When Pd6TiLa [P4/mmm] is calculated with DFT (r2SCAN), the CIELAB lightness L* is 79, the a* is 5, the colour coordinate b* is 0.00 and the metric chroma C*ab is 5.
When SrTe3 [P4/mmm] is calculated with r²SCAN+rVV10, the CIELAB lightness L* is 94, the a* is -3, the colour coordinate b* is 19 and the metric chroma C*ab is 19.
When Rh4Ni4Fe [I4/mmm] is calculated with DFT (r2SCAN), the CIELAB lightness L* is 87, the a* is 1, the colour coordinate b* is 2 and the metric chroma C*ab is 3.
We ran DFT (r2SCAN) on Al5Ba5Sb [P-6m2] and found that its CIELAB lightness L* is 74, its a* is 2, its colour coordinate b* is -1 and its metric chroma C*ab is 2.
When Al3NiY [Pnma] is calculated with DFT (r2SCAN), the CIELAB lightness L* is 75, the a* is 4, the colour coordinate b* is -3 and the metric chroma C*ab is 5.
We ran DFT (r2SCAN) on Mo3Nb3Si2 [R32] and found that its CIELAB lightness L* is 81, its a* is -1, its colour coordinate b* is 1 and its metric chroma C*ab is 2.
When AuLaSb [P6_3/mmc] is calculated with r²SCAN+rVV10, the CIELAB lightness L* is 76, the a* is 0.00, the colour coordinate b* is 5 and the metric chroma C*ab is 5.
When CuPt2Sc [P4/mmm] is calculated with DFT (r2SCAN), the CIELAB lightness L* is 82, the a* is 2, the colour coordinate b* is 0.00 and the metric chroma C*ab is 2.
When GaMgTm [P-62m] is calculated with DFT (r2SCAN), the CIELAB lightness L* is 83, the a* is 0.00, the colour coordinate b* is 2 and the metric chroma C*ab is 2.
We ran DFT (r2SCAN) on HfTiCoNi [F-43m] and found that its CIELAB lightness L* is 73, its a* is 0.00, its colour coordinate b* is 1 and its metric chroma C*ab is 1.
When La2IrAg [P21/m] is calculated with DFT (r2SCAN), the CIELAB lightness L* is 76, the a* is -1, the colour coordinate b* is -2 and the metric chroma C*ab is 3.
We ran DFT (r2SCAN) on AlCu9Sr2 [Cmmm] and found that its CIELAB lightness L* is 85, its a* is 1, its colour coordinate b* is 10 and its metric chroma C*ab is 10.
When YMg2Zn4 [Immm] is calculated with DFT (r2SCAN), the CIELAB lightness L* is 85, the a* is 2, the colour coordinate b* is 3 and the metric chroma C*ab is 3.
When Bi4In2CaSr2 [C2/m] is calculated with r²SCAN+rVV10, the CIELAB lightness L* is 72, the a* is 1, the colour coordinate b* is -7 and the metric chroma C*ab is 7.
We ran DFT (r2SCAN) on Ga3PdMg4 [P4/mmm] and found that its CIELAB lightness L* is 91, its a* is 0.00, its colour coordinate b* is 10 and its metric chroma C*ab is 10.
When AuAgSr2 [P2_1/m] is calculated with DFT (r2SCAN), the CIELAB lightness L* is 78, the a* is 1, the colour coordinate b* is 5 and the metric chroma C*ab is 5.
When Ba2Ag4SnSb3 [P-4m2] is calculated with r²SCAN+rVV10, the CIELAB lightness L* is 68, the a* is -2, the colour coordinate b* is -5 and the metric chroma C*ab is 6.
When MgHf2Zr [P4mm] is calculated with DFT (r2SCAN), the CIELAB lightness L* is 81, the a* is 1, the colour coordinate b* is 3 and the metric chroma C*ab is 3.
We ran DFT (r2SCAN) on RhSb [P6_3/mmc] and found that its CIELAB lightness L* is 77, its a* is -1, its colour coordinate b* is 12 and its metric chroma C*ab is 12.
We ran DFT (r2SCAN) on GaMg4Ba2Si3 [P-4m2] and found that its CIELAB lightness L* is 70, its a* is -3, its colour coordinate b* is -7 and its metric chroma C*ab is 8.
We ran DFT (r2SCAN) on Ni12Lu2P7 [P-6] and found that its CIELAB lightness L* is 73, its a* is 1, its colour coordinate b* is 6 and its metric chroma C*ab is 6.
We ran DFT (r2SCAN) on V6InSb [Pm-3] and found that its CIELAB lightness L* is 80, its a* is -2, its colour coordinate b* is 1 and its metric chroma C*ab is 2.
When Ga3Mg5 [Fmmm] is calculated with DFT (r2SCAN), the CIELAB lightness L* is 91, the a* is -1, the colour coordinate b* is -2 and the metric chroma C*ab is 2.
We ran DFT (r2SCAN) on BiGa2Ag2 [P4/mbm] and found that its CIELAB lightness L* is 92, its a* is 0.00, its colour coordinate b* is 1 and its metric chroma C*ab is 1.